Sc4Mn2Fe2Si3Ge (space group Pm) (2 + 2 superlattice) was studied in r2SCAN, where its mean distance from Mn to its 4 nearest neighbours equals 2.517 Å and its mean distance from Fe to its 4 nearest neighbours equals 2.514 Å.